Substitutional nickel on the boron site in cubic boron monoarsenide [No. 216] (charge state -1, 2 unpaired electrons) was studied in GGA-PBEsol (remark: from a small supercell, whose images affect the defect strongly; sensitive to a small gap between the defect's levels), where its stretching force constant between Ni and As (the 4 nearest As) equals 11.2 eV/Å².